DFT results

compound & symmetry & system & theory & result \\
\hline
BaZnO2 & Pna21 & (100) surface, 12.6 Å film & DFT (r2SCAN) & electron affinity 0.7 eV \\
Rb2MgCl2Br2 & I4/mmm & (100) surface, 7.5 Å film & hybrid DFT (HSE06) & average nearest-neighbor distance 2.801 Å; height difference between the highest and lowest nuclei in the film 5.302 Å; closest atom–atom distance 2.431 Å \\
hexagonal Zr$_{5}$Ga$_{4}$ & P6$_{3}$/mcm, #193 & Ge$_\text{Ga}$ (8-fold site), 1 out of 16 & DFT-PBEsol & density of states within about 0.4 eV of the Fermi energy 0.875 states/eV per atom \\
CaYPt2 & Fm-3m & - & MGGAC & density of states within about 0.4 eV of the Fermi energy 0.423 states/eV per atom \\